{"compound": "tetragonal Rb3MnF7", "space_group": "P4/mbm", "method": "r2SCAN+U", "electrons per atom (filled shells, Rb 4p)": 6.0, "band centre from the valence band top (filled shells, Rb 4p) [eV]": -7.89, "electrons per atom (filled shells, Mn 3d)": 4.6, "band centre from the valence band top (filled shells, Mn 3d) [eV]": -4.54, "electrons per atom (filled shells, F 2p)": 5.7, "band centre from the valence band top (filled shells, F 2p) [eV]": -2.73}
{"compound": "SrCr(PO4)2", "space_group": "P-1", "method": "r2SCAN+U", "electrons per atom (filled shells, Cr 3d)": 4.0, "band centre from the valence band top (filled shells, Cr 3d) [eV]": -3.33, "electrons per atom (filled shells, P 3p)": 1.0, "band centre from the valence band top (filled shells, P 3p) [eV]": -5.41, "electrons per atom (filled shells, O 2p)": 5.0, "band centre from the valence band top (filled shells, O 2p) [eV]": -3.26}
{"compound": "orthorhombic ScMn5Ga7", "space_group": "Imm2", "method": "r²SCAN", "electrons per atom (filled shells, Ga 4p)": 2.3, "band centre from the Fermi level (filled shells, Ga 4p) [eV]": -3.78}
{"compound": "orthorhombic Ba3Pd9Sn2", "space_group": "Immm", "method": "r²SCAN", "electrons per atom (filled shells, Sn 5p)": 2.8, "band centre from the Fermi level (filled shells, Sn 5p) [eV]": -3.15}